amorphous TiO2, reaction Ti-O + H2 → Ti-H + H-O of one molecule with one Ti-O bond, at one 1.83 Å bond picked for a low transition state, with the attacked Ti bonded to 6 O, and the leaving O to 2 Ti at an angle of 146° to the bond; r²SCAN on r²SCAN+rVV10 geometries (remark: not checked against measurements; a learned potential made the glass; the search is unsure in glasses with a metal); E(pre-reaction complex) − E(empty glass) − E(free molecule): 0.44 eV